First-principles data

Crystal; Symmetry; Method; Result
C6H18O6P3RuS6; C2/c; r²SCAN+rVV10; "electric field gradient Vzz at Ru -16.9 ×10²¹ V/m²; ηQ(Ru) 0.03; Ru NQCC (absolute value) 188 MHz; frequency of the uppermost Ru NQR line 56.3 MHz"
TaNi9Ga2; P4/mmm; DFT (r2SCAN); "electric field gradient Vzz at Ta 3.32 ×10²¹ V/m²; ηQ(Ta) 0.00; Ta NQCC (absolute value) 255 MHz; frequency of the uppermost Ta NQR line 54.6 MHz; electric field gradient Vzz at Ga 0.33 ×10²¹ V/m²; ηQ(Ga) 0.00"
Ca2Ag3AuAl4; P-4m2; DFT (r2SCAN); "electric field gradient Vzz at Ca 0.75 ×10²¹ V/m²; ηQ(Ca) 0.03; Ca NQCC (absolute value) 0.742 MHz; frequency of the uppermost Ca NQR line 0.159 MHz"
Fr2LiCeCl6; Fm-3m; r²SCAN+U; "electric field gradient Vzz at Fr 0.00 ×10²¹ V/m²; electric field gradient Vzz at Li 0.00 ×10²¹ V/m²; electric field gradient Vzz at Ce 0.00 ×10²¹ V/m²; electric field gradient Vzz at Cl 3.26 ×10²¹ V/m²; ηQ(Cl) 0.00; Cl NQCC (absolute value) 6.43 MHz"
Mg(AsF6)2; P-1; r²SCAN+rVV10; "electric field gradient Vzz at Mg -0.33 ×10²¹ V/m²; ηQ(Mg) 0.91; Mg NQCC (absolute value) 1.57 MHz; frequency of the uppermost Mg NQR line 0.421 MHz; electric field gradient Vzz at As 3.56 ×10²¹ V/m²; ηQ(As) 0.17"
CsCeAuTe3; Cmcm; r²SCAN+rVV10; "electric field gradient Vzz at Cs 3.83 ×10²¹ V/m²; ηQ(Cs) 0.43; Cs NQCC (absolute value) 0.318 MHz; frequency of the uppermost Cs NQR line 0.067 MHz"
RbOsTeO6; P312; DFT (r2SCAN); "electric field gradient Vzz at O 9.26 ×10²¹ V/m²; ηQ(O) 0.79; O NQCC (absolute value) 5.73 MHz; frequency of the uppermost O NQR line 1.57 MHz"
Cs3PaSn2Te6; C2/m; r²SCAN+rVV10; "electric field gradient Vzz at Pa 12.2 ×10²¹ V/m²; ηQ(Pa) 0.15; electric field gradient Vzz at Sn -1.96 ×10²¹ V/m²; ηQ(Sn) 0.21"
SbOF3; Cmcm; r²SCAN+rVV10; "electric field gradient Vzz at Sb -10.8 ×10²¹ V/m²; ηQ(Sb) 0.74; Sb NQCC (absolute value) 142 MHz; frequency of the uppermost Sb NQR line 39.1 MHz; electric field gradient Vzz at O 17.4 ×10²¹ V/m²; ηQ(O) 0.02"
K3TlAc2O6; C2/m; DFT (r2SCAN); "electric field gradient Vzz at Tl 6.12 ×10²¹ V/m²; ηQ(Tl) 0.06; electric field gradient Vzz at Ac 37.7 ×10²¹ V/m²; ηQ(Ac) 0.05"
KCrO2; P6_3/mmc; r²SCAN+U; "electric field gradient Vzz at K -7.72 ×10²¹ V/m²; ηQ(K) 0.01; K NQCC (absolute value) 11.3 MHz; frequency of the uppermost K NQR line 5.63 MHz; electric field gradient Vzz at Cr 1.30 ×10²¹ V/m²; ηQ(Cr) 0.11"
LiPtH2F8; P-1; r²SCAN+rVV10; "electric field gradient Vzz at Li -0.092 ×10²¹ V/m²; ηQ(Li) 0.63; Li NQCC (absolute value) 0.089 MHz; frequency of the uppermost Li NQR line 0.047 MHz; electric field gradient Vzz at H 3.69 ×10²¹ V/m²; ηQ(H) 0.01"
Rb3Ac(BO3)2; P-3m1; DFT (r2SCAN); "electric field gradient Vzz at O -5.97 ×10²¹ V/m²; ηQ(O) 0.61; O NQCC (absolute value) 3.69 MHz; frequency of the uppermost O NQR line 1.04 MHz"
RbLiMoCl6; C2; r²SCAN+U+rVV10; "electric field gradient Vzz at Rb -3.30 ×10²¹ V/m²; ηQ(Rb) 0.11; Rb NQCC (absolute value) 10.7 MHz; frequency of the uppermost Rb NQR line 5.34 MHz; electric field gradient Vzz at Li 0.034 ×10²¹ V/m²; ηQ(Li) 0.43"
LaAgAl2Si; Imm2; DFT (r2SCAN); "electric field gradient Vzz at Si 1.09 ×10²¹ V/m²; ηQ(Si) 0.54"
Ca2LaNi2; C2/c; DFT (r2SCAN); "electric field gradient Vzz at Ca -3.17 ×10²¹ V/m²; ηQ(Ca) 0.78; Ca NQCC (absolute value) 3.12 MHz; frequency of the uppermost Ca NQR line 0.625 MHz; electric field gradient Vzz at La -9.16 ×10²¹ V/m²; ηQ(La) 0.08"